* hafnium zirconium titanium oxide (HfZr2TiO8) (space group P-42m, tetragonal): LDA mixing energy relative to Zr3TiO8 and Hf3TiO8 in the P-43m structure 0.081 meV atom⁻¹